According to r²SCAN, tetragonal Co2Ni2Pt5 (I4/mmm) has an incompressibility of 232 GPa.
According to r²SCAN, HgIn31O48 (P-1) has an incompressibility of 167 GPa.
According to r2SCAN+rVV10, cubic IrSbTe (P2_13) has an incompressibility of 139 GPa.
At the r²SCAN level, Y6Ge4SiTe (Pmmn) shows an incompressibility of 75 GPa.